First-principles data

A Zn atom (bonded to 5 O; to 4 O without the defect; 3.47 Å from the defect) at interstitial H (charge -1; as H on metal; nearest metals Ga at 1.7 Å, Zn at 1.8 Å, Ga at 2.9 Å, Zn at 2.9 Å and Ga at 3.2 Å) in amorphous-phase InGaZnO4 was studied in r²SCAN (remark: such values missed their lab check; a learned potential made the glass; usually not the lowest form at this charge), where its quadrupole coupling C_Q of ⁶⁷Zn equals 26.4 MHz and its field-gradient asymmetry η equals 0.79.